trigonal Mo₃NbS₂Se₆ [P3m1, trigonal], neutral molybdenum self-interstitial, pure-element reservoirs, 36-atom supercell; rev-vdW-DF2; formation enthalpy 1.41 eV
La6AlSb2 [P-62m]; r²SCAN+D3(BJ); formation enthalpy -0.78 eV atom⁻¹
β1-potassium hexafluorouranate(IV), (101̄0) surface plane, thickness t = 22.7 Å; HISS; magnetic moment 0.22 μB/atom
tetragonal AgCdCa₂ [P4/mmm, tetragonal]; HSE06; density of states within about 0.4 eV of the Fermi energy 0.626 states/eV per atom; ΔE_mix vs. Pm3̄m CaAg and Pm3̄m CaCd 21.57 meV atom⁻¹
W2MoS4Se2 [P-6m2], V substituting for Mo, 1 in 4; MACE-MPA-0+D3(BJ) (machine-learned potential); substitution energy 0.08 eV
TaNbN2 [P-3m1], neutral N interstitial, 36-atom cell; PBEsol; density of states within about 0.4 eV of the Fermi energy 0.327 states/eV per atom
(1 1 0)-oriented tetragonal W₃Nb₂Ta surface [P4/mmm, tetragonal], thickness t = 4.5 Å; HSE06; calculated E_gap 0.00 eV
triclinic ZnCuCd₅STe₆ [P1, triclinic], dopants on mutually distant sites; PBEsol; E_int of the pair (< 0 for attraction) -0.139 eV